Within r2SCAN, Pb4Ge3Sn (space group Cmm2) (+2% biaxial strain in the (100) plane) is found to have a lattice parameter along the a axis of 8.489 Å, a lattice parameter b of 9.370 Å, a c lattice constant of 6.847 Å, a D_calc of 7.107 g/cc, a mean distance to the closest neighbouring atom of 2.680 Å and a distance from tin to the closest atom in its first coordination shell of 2.682 Å.